YBr2F in P63/mmc, No. 194, Se_Br defect by r2SCAN+rVV10 -> total Huang-Rhys (HR) factor of the defect centre 39.9, acceptor-related photoluminescence bandwidth (room temperature) 0.56 eV
Rb3K5Nb8N16 in P-1, No. 2, Zr_Nb defect by the study of a defect (r2SCAN, along one configuration coordinate) -> total Huang-Rhys (HR) factor of the defect centre 2.9
Zr2ON2 in C2/m, No. 12, Sc_Zr defect by DFT (r2SCAN) -> total Huang-Rhys (HR) factor of the defect centre 9.1, acceptor-related photoluminescence bandwidth (room temperature) 0.47 eV
TlCdI3 in Pnma, Na on Cd's site by r2SCAN+rVV10 -> total Huang-Rhys (HR) factor of the defect centre 83.1, emission linewidth at RT 0.52 eV